Calculated properties

| formula | symmetry | method | volume [Å³/atom] |
|---|---|---|---|
| Ta₂Te | #129 | DFT-PBE | 23 |